{"formula": "Ta3WTe2S6", "sg": "Imm2", "xc": "r2SCAN", "visible light transmittance of a film 10 nm thick [%]": 50, "reflectance (633 nm) [%]": 30, "polarised reflectance contrast ΔR at 633 nm [points]": 8}
{"formula": "Ge2TeSe", "sg": "Pm", "xc": "r2SCAN+rVV10", "visible light transmittance of a film 10 nm thick [%]": 11, "localised surface plasmon Q factor (−ε1/ε2) for 633 nm light": 0.00, "reflectance (633 nm) [%]": 63, "polarised reflectance contrast ΔR at 633 nm [points]": 6, "mean imaginary relative permittivity ε″ due to interband transitions in the 800–2500 nm range": 20.3, "spectrally averaged (700–1350 nm) volume-normalised absorption of a small nanosphere in water [μm² per μm³]": 1.7}
{"formula": "La2Sc2O5", "sg": "Imma", "xc": "r2SCAN", "visible light transmittance of a film 10 nm thick [%]": 74, "localised surface plasmon Q factor (−ε1/ε2) for 633 nm light": 0.00, "reflectance (633 nm) [%]": 18, "polarised reflectance contrast ΔR at 633 nm [points]": 11, "mean imaginary relative permittivity ε″ due to interband transitions in the 800–2500 nm range": 4.2, "spectrally averaged (700–1350 nm) volume-normalised absorption of a small nanosphere in water [μm² per μm³]": 6.7}
{"formula": "Co2GeSi", "sg": "P21", "xc": "r2SCAN", "visible light transmittance of a film 10 nm thick [%]": 26, "localised surface plasmon Q factor (−ε1/ε2) for 633 nm light": 0.00, "reflectance (633 nm) [%]": 49, "polarised reflectance contrast ΔR at 633 nm [points]": 0}
{"formula": "indium bismuth arsenide (In₄Bi₃As)", "sg": "P4̄3m, No. 215", "xc": "r2SCAN+rVV10", "visible light transmittance of a film 10 nm thick [%]": 35, "localised surface plasmon Q factor (−ε1/ε2) for 532 nm light": 0.00, "reflectance (532 nm) [%]": 39, "polarised reflectance contrast ΔR at 532 nm [points]": 0}
{"formula": "Cu2ZnSnTe3S", "sg": "Cm", "xc": "r2SCAN+rVV10", "visible light transmittance of a film 10 nm thick [%]": 54, "localised surface plasmon Q factor (−ε1/ε2) for 633 nm light": 0.00, "reflectance (633 nm) [%]": 29, "polarised reflectance contrast ΔR at 633 nm [points]": 2, "mean imaginary relative permittivity ε″ due to interband transitions in the 800–2500 nm range": 5.9, "spectrally averaged (700–1350 nm) volume-normalised absorption of a small nanosphere in water [μm² per μm³]": 4.0}
{"formula": "ilmenite AgBiO₃", "xc": "r2SCAN", "visible light transmittance of a film 10 nm thick [%]": 61, "localised surface plasmon Q factor (−ε1/ε2) for 633 nm light": 0.00, "reflectance (633 nm) [%]": 25, "polarised reflectance contrast ΔR at 633 nm [points]": 4, "mean imaginary relative permittivity ε″ due to interband transitions in the 800–2500 nm range": 5.4, "spectrally averaged (700–1350 nm) volume-normalised absorption of a small nanosphere in water [μm² per μm³]": 6.01}
{"formula": "lithium magnesium nickel oxide (Li₃MgNi₄O₈)", "sg": "R3̄m, No. 166", "xc": "r2SCAN", "visible light transmittance of a film 10 nm thick [%]": 61, "localised surface plasmon Q factor (−ε1/ε2) for 633 nm light": 0.00, "reflectance (633 nm) [%]": 25, "polarised reflectance contrast ΔR at 633 nm [points]": 9, "mean imaginary relative permittivity ε″ due to interband transitions in the 800–2500 nm range": 7.7, "spectrally averaged (700–1350 nm) volume-normalised absorption of a small nanosphere in water [μm² per μm³]": 5.7}
{"formula": "Bi4GeS4", "sg": "P-3m1", "xc": "r2SCAN+D4", "visible light transmittance of a film 10 nm thick [%]": 22, "bandwidth of hyperbolic dispersion [eV]": 0.00, "C* (CIE L*C*h)": 5, "CIELAB L*": 75, "red–green coordinate a*": -3, "yellowness (b*)": -4}
{"formula": "ScPtP", "sg": "Pnma", "xc": "r2SCAN", "visible light transmittance of a film 10 nm thick [%]": 20, "localised surface plasmon Q factor (−ε1/ε2) for 633 nm light": 0.00, "reflectance (633 nm) [%]": 50, "polarised reflectance contrast ΔR at 633 nm [points]": 1, "mean imaginary relative permittivity ε″ due to interband transitions in the 800–2500 nm range": 16.0, "spectrally averaged (700–1350 nm) volume-normalised absorption of a small nanosphere in water [μm² per μm³]": 2.89}
{"formula": "BiAs₂Te₃", "sg": "P3̄m1, No. 164", "xc": "r2SCAN+rVV10", "visible light transmittance of a film 10 nm thick [%]": 7, "localised surface plasmon Q factor (−ε1/ε2) for 1550 nm light": 0.00, "reflectance (1550 nm) [%]": 64, "polarised reflectance contrast ΔR at 1550 nm [points]": 5}
{"formula": "rhodium molybdenum oxide (Rh₂MoO₆)", "sg": "P4₂/mnm, No. 136", "xc": "r2SCAN", "visible light transmittance of a film 10 nm thick [%]": 39, "localised surface plasmon Q factor (−ε1/ε2) for 633 nm light": 0.00, "reflectance (633 nm) [%]": 49, "polarised reflectance contrast ΔR at 633 nm [points]": 4, "CIELAB a* − b*": -7.6}
{"formula": "ZnSiBi2", "sg": "I-42d", "xc": "r2SCAN+rVV10", "visible light transmittance of a film 10 nm thick [%]": 27, "localised surface plasmon Q factor (−ε1/ε2) for 633 nm light": 0.00, "reflectance (633 nm) [%]": 42, "polarised reflectance contrast ΔR at 633 nm [points]": 1, "CIELAB a* − b*": -2.4}
{"formula": "copper zirconium telluride (Cu₂ZrTe₃)", "sg": "C2/m, No. 12", "xc": "r2SCAN+rVV10", "visible light transmittance of a film 10 nm thick [%]": 33, "localised surface plasmon Q factor (−ε1/ε2) for 633 nm light": 0.00, "reflectance (633 nm) [%]": 40, "polarised reflectance contrast ΔR at 633 nm [points]": 3, "mean imaginary relative permittivity ε″ due to interband transitions in the 800–2500 nm range": 5.9, "spectrally averaged (700–1350 nm) volume-normalised absorption of a small nanosphere in water [μm² per μm³]": 2.69}
{"formula": "potassium gold telluride (KAuTe)", "sg": "P6₃/mmc, No. 194", "xc": "r2SCAN", "visible light transmittance of a film 10 nm thick [%]": 65, "localised surface plasmon Q factor (−ε1/ε2) for 633 nm light": 0.00, "reflectance (633 nm) [%]": 23, "polarised reflectance contrast ΔR at 633 nm [points]": 12}
{"formula": "CaMgSn intermetallic", "sg": "Pnma, No. 62", "xc": "r2SCAN", "visible light transmittance of a film 10 nm thick [%]": 12, "localised surface plasmon Q factor (−ε1/ε2) for 633 nm light": 0.00, "reflectance (633 nm) [%]": 54, "polarised reflectance contrast ΔR at 633 nm [points]": 5, "mean imaginary relative permittivity ε″ due to interband transitions in the 800–2500 nm range": 3.3, "spectrally averaged (700–1350 nm) volume-normalised absorption of a small nanosphere in water [μm² per μm³]": 1.02}